DFT results

With DFT (PBEsol), we obtain for Si3CSn2 (010) in Imm2, #44 (d_slab = 11.8 Å) a calculated band gap of 0.00 eV.

Calculations on a two-dimensional (2D) nanosheet of CaBiS2F in P4/nmm, #129 (1-layer-thick film) with PBE+D3(BJ) yield a hole mass (harmonic mean over directions) of 0.092 m_e.